{"compound": "Cu", "space_group": "Fm-3m", "system": "solute Zn on the (111) surface, unreconstructed, with the B step (close-packed, with a triangular microfacet), on the vicinal (332) surface with terraces 11.7 Å wide, one Zn per 7.6 Å of step, relative to Zn in place of a top-layer Cu atom in the terrace's middle", "method": "RPBE on rescaled PBEsol geometries", "remark": "not checked against measurements; sensitive to the k-mesh", "site energy (in place of a step-edge Cu atom) [eV]": -0.05, "site energy (in place of a top-layer Cu atom at the step's foot) [eV]": 0.15, "site energy (attached to the step as an adatom, with the extra Cu atom at the bulk's energy) [eV]": 0.15, "site energy (as an adatom on the terrace, with the extra Cu atom at the bulk's energy) [eV]": 0.50}